Crystal; Symmetry; Functional; Result
Be₄Te₃Se; No. 121; r2SCAN+rVV10; magnetic moment 0.00 μB per atom
Bi₂ZrO₅ (bismuth zirconium oxide); No. 62; HSE06; "computed least direct gap 2.46 eV; computed band gap with spin-orbit coupling 2.09 eV; density 9.17 g/cm³; energy above competing phases 77 meV/atom"